First-principles data

Crystal; Symmetry; System; Theory; Mean nearest-neighbour (NN) distance of hafnium for a coordination number of 6 [angstrom]
W2HfVS8; Pma2; 2 + 2 superlattice; r2SCAN+D3(BJ); 2.498